Simulation summary

SiH(CH₃)₃ on Ru(0001) with 11.8 preadsorbed F atoms per nm², in-plane cell area 1.02 nm² | rev-vdW-DF2 | shortest bond from adsorbate H to surface Ru: 1.83 Å | C-Si bond length within the adsorbate: 1.86 Å | Si-H bond length within the adsorbate: 1.69 Å
Sr/Hf co-doped BaTiO₃ perovskite (1 Sr replacing Ba and 1 Hf replacing Ti per 8 f.u.), one quasi-random atomic arrangement, vanishing stress tensor, symmetry R3m, pseudo-cubic axes a, b, c from shortest to longest | LDA (remark: the same calculation in r2SCAN+rVV10 missed its lab check; the cell is polar, so this may be a frozen ferroelectric's response) | soft-mode frequency along a: 162 cm-1 | soft-mode frequency along b: 162 cm-1 | soft-mode frequency along c: 162 cm-1 | soft-mode share of the ionic permittivity along a: 0.27 | soft-mode share of the ionic permittivity along b: 0.27 | soft-mode share of the ionic permittivity along c: 0.27
nickel monosilicide [Pnma, #62], C-N pair (both atoms off-center substitutionals on Ni sites), MnP type structure, 96-site supercell, 3.17 Å apart, on lattice sites 3.34 Å apart, sharing 1 host neighbour, C beside 4 Si and 1 Ni, N beside 3 Si and 1 Ni | RPBE on rescaled r2SCAN geometries (remark: not checked against measurements; may include binding to the vacancies beside the guests; the interaction reaches far, so further shells and periodic images may matter) | binding energy (positive if they attract): -0.171 eV
wurtzite aluminum nitride [P6₃mc, #186], S_{N}–B_{Al} complex, charge -1, atom: Al with 3 N at 1.86 to 1.87 Å and 1 S at 2.17 Å, 2.2 Å from the defect | r2SCAN ΔSCF (remark: such values missed their lab check, which had only other elements) | core-level Al 2p binding-energy shift (relative to the perfect crystal): -0.44 eV | initial-state part of the Al 2p shift (relative to the perfect crystal): -0.31 eV | final-state (screening) part of the Al 2p shift (relative to the perfect crystal): -0.13 eV
the reaction TaH2(NH2)Cp2* → TaH(NH2)Cp2* + H* on N-terminated ε-TaN(10-11) | harmonic transition-state theory on RPBE//rev-vdW-DF2 (remark: an adsorbate's ring lies on the surface, and has nearly left its metal; an H atom lies under the surface at this top, so a lower path may exist) | log10 of the backward rate constant in s⁻¹ (300 °C, per site at unit coverages): 4.6
Ge-N scission by HCl at an oxidized Ge nitride surface (aqueous, cluster model GeF₃-NHGe(OH)₃), extra explicit H2O: 3, etchant: 1 mol/L, preassociated, mechanism: associative, path: alternative to lowest found | ωB97M-V/SMD//B3LYP-D4 (remark: this method missed its lab check; rough, as a constrained structure stands in for a saddle) | Gibbs energy barrier at 25 °C (largest rise from the reactants or any minimum reached first): 52.0 kJ/mol
tantalum arsenide [I4₁md, #109], substrate-free layer, 1.17 nm thick, parallel to the (001) plane, 8-atomic-layer asymmetric slab, ordered O adsorption on the Ta-terminated top side at 8.4 × 10¹⁴ atoms/cm², 300 K, conduction along the high-conductance in-plane <100> axis | r²SCAN (remark: not checked against measurements) | ballistic conductance per width (Fermi level shifted by -0.2 eV): 6.26 G₀/nm | ballistic conductance per width (Fermi level shifted by -0.1 eV): 5.28 G₀/nm | ballistic conductance per width (Fermi level shifted by +0.1 eV): 3.84 G₀/nm | ballistic conductance per width (Fermi level shifted by +0.2 eV): 3.55 G₀/nm
aluminum at the coincidence-lattice interface between the (0001) face of Ru and the (001) face of TiN, one impurity atom per 1.01 nm², near-coincidence match of 16:11 surface cells, in-plane rotation 4.3°, misfit accommodated by straining TiN 3.1% and -0.2% | RPBE (remark: not checked against measurements; an idealized interface, with no sites tried inside the TiN) | segregation energy from a substitutional site in bulk Ru (negative if bound) (most stable site): -0.61 eV
gaseous Nb((CH3)3CNH)((CH3)3CN)(N(CH3)2)2 | ωB97X-D3(BJ) | dipole moment: 0.91 D
amorphous Ga-Zn-O with Ga:Zn = 2:1, O atom (bonded to 2 Ga and 1 Zn at 1.83 to 2.02 Å), undefected host, quenched structure no. 6 | HSE06 on r2SCAN geometries (remark: such values missed their lab check; a learned potential made the glass) | quadrupole coupling C_Q of ¹⁷O: 6.34 MHz
amorphous In-Ga-Zn-O (In:Ga:Zn = 3:2:1), O atom (bonded to 3 In at 2.06 to 2.23 Å), undefected host, quenched structure no. 8 | HSE06 on r2SCAN geometries (remark: such values missed their lab check; a learned potential made the glass) | quadrupole coupling C_Q of ¹⁷O: 6.15 MHz
a free-standing (110) film of 8 cation layers cut from α-PbO2-type (Pbcn) GeO2, indexed on a 4.3 × 5.3 × 4.8 Å cell, bare | r2SCAN+rVV10 (remark: not checked against measurements; the k-mesh can miss a band edge) | ionisation energy (mean of both faces): 7.96 eV | electron affinity (mean of both faces): 5.54 eV | calculated band gap (counting any surface states): 2.4 eV
amorphous Ga-Zn-O with Ga:Zn = 1:2, Zn atom (bonded to 4 O; 2.75 Å from the defect) at interstitial H (charge -1; as H on metal; nearest metals Zn at 1.7 Å, Ga at 1.7 Å, Ga at 2.7 Å, Zn at 2.8 Å and Zn at 3.1 Å) | r²SCAN (remark: such values missed their lab check; a learned potential made the glass; usually not the lowest form at this charge) | quadrupole coupling C_Q of ⁶⁷Zn: -19.9 MHz | field-gradient asymmetry η: 0.72
the reaction CH2CHNH2* → CHCHNH2* + H* on Al-terminated NiAl(100) | r2SCAN+rVV10//rev-vdW-DF2 (remark: the same calculation in rev-vdW-DF2 missed its lab check) | activation barrier from the adsorbed reactant: 1.36 eV | energy of the transition state relative to the gas-phase reactant: -1.46 eV
the reaction TiBr* + H* → Ti* + HBr* on Si/Ti-terminated C54-TiSi2(131) (axes a < b < c) | r2SCAN+rVV10//rev-vdW-DF2 (remark: the same calculation in rev-vdW-DF2 missed its lab check; no saddle, and the path may rise further; the top lies below the separated reactants or products) | energy of the proposed path's top above the separately adsorbed reactants: 2.08 eV
breaking of the Al-N bond in a cluster model of AlN, AlCl₂(H₂O)-NH₂, on reaction with OH⁻ in the aqueous phase, 3 extra explicit H2O, [etchant] = 1 M, hydrolysis pathway | ωB97M-V/SMD//B3LYP-D4 (remark: this method missed its lab check; includes the metal's uptake of water; the metal may hold too few waters) | electronic energy of the reactant complex relative to the separated reactants: -133.8 kJ/mol | electronic energy of the transition state relative to the separated reactants (Al-N breaks): -94.0 kJ/mol | electronic energy of the product complex relative to the separated reactants: -138.0 kJ/mol
isolated Re adatom on Ir(111), no chemical reaction with the support | PBEsol (remark: the same calculation in r2SCAN+rVV10 missed its lab check) | binding energy against the free atom (positive if bound): 6.31 eV
O-vacancy defect near the interface of an amorphous La₂O₃ film on amorphous HfO₂, z = 5.2 Å into a-HfO₂ (z = 0 at interface 2), bonding neighbors: 3 Hf | TASK (remark: one site in one model; includes a wider rearrangement of the stack; not converged with the cell's size; a lower structure may be missing; the same calculation in HSE06 missed its lab check) | transition level above valence band of amorphous La2O3 (+2/0): 3.36 eV
α-aluminum oxide, Zr_{Al}–F_{O} complex, charge -1, spin 1/2, about C1 symmetry, nucleus: Zr with 5 O at 2.06 to 2.37 Å and 1 F at 2.11 Å, part of the defect and with the most spin | PBEsol on HSE06 geometries (remark: not checked against measurements) | quadrupole coupling eQVzz/h of ⁹¹Zr: -27.0 MHz
bixbyite indium(III) oxide, V_{O}–Mg_{In} complex, 6-fold O-coordinated In site, mean distance 2.19 Å, total magnetic moment 1 μB for q = +2 and 0 μB for q = +1, metastable configuration for q = +1 | DD-r2SCAN (remark: the host also self-traps holes; such values missed their lab check) | vertical photoionization energy (hole release from charge +2): 2.17 eV
BCl₃ adsorbed on a clean 4H-SiC (112̄0) slab, coverage 0.93 per nm², reacted: split into BCl2 (on C and Si) and Cl (on Si), 1 B-Cl bond opened | RPBE-D3//r2SCAN+rVV10 (remark: the same calculation in r2SCAN+rVV10 missed its lab check; other products may be lower) | reactive adsorption energy from the gas (negative if exothermic): -3.09 eV
hydroxylated monoclinic HfO₂(1̄11) surface bearing 2.3 terminal OH and 2.3 bridging OH per nm², reaction O-H* + O-Si(SiCl3)Cl2* → (O)2Si(SiCl3)Cl* + HCl (later ligand exchange; following O-H* + Si2Cl6 → O-Si(SiCl3)Cl2* + HCl; the grafted Si is bonded to one OH of the surface; SiCl3 = trichlorosilyl), in-plane supercell area of 1.31 nm² | HSE06-D3(BJ)//r2SCAN+rVV10 (remark: a surface group had already gained or lost an atom, unlike in the equation; the saddle covers only part of the step; the starting fragment isn't quite the equation's) | calculated gap of the thin slab with its surface states (at the transition state): 5.27 eV
an O vacancy with added N near the interface of amorphous La2O3 on amorphous SiO2, 0.5 Å into the amorphous La2O3 from interface 1 | HSE06 (remark: one site in one model; this method missed its lab check) | isotropic N-14 hyperfine coupling of the atom with the most spin (charge state 0): 20.9 MHz
InAl3P4 [P-43m], Pt on Al's site, an ordered alloy | G0W0@r2SCAN + r2SCAN relaxation energies (remark: spin-orbit coupling matters here, and is left out; less sure for a partly filled d or f shell; a charge may not be stable; the host's gap may be too narrow; a doubtful quasiparticle; not converged with the cell's size; not checked against measurements) | transition level above valence band (+2/+1): 0.14 eV